Calculations on an In atom (bonded to 6 O at 2.11 to 2.56 Å) in amorphous InGaZnO4 (defect-free, quenched sample 5) with LAK on r²SCAN geometries (remark: such values missed their lab check, which had only other elements; a learned potential made the glass) yield a quadrupole coupling C_Q of ¹¹⁵In of 140 MHz.